DFT results

- Cs2LiYBr6 in Fm-3m: hybrid DFT (HSE06) calculated energy gap 5.28 eV; vs experiment: band gap 5.7 eV
- zinc-blende GaAs in F-43m: hybrid DFT (HSE06) calculated energy gap 1.29 eV; vs experiment: band gap 1.43 eV (bulk)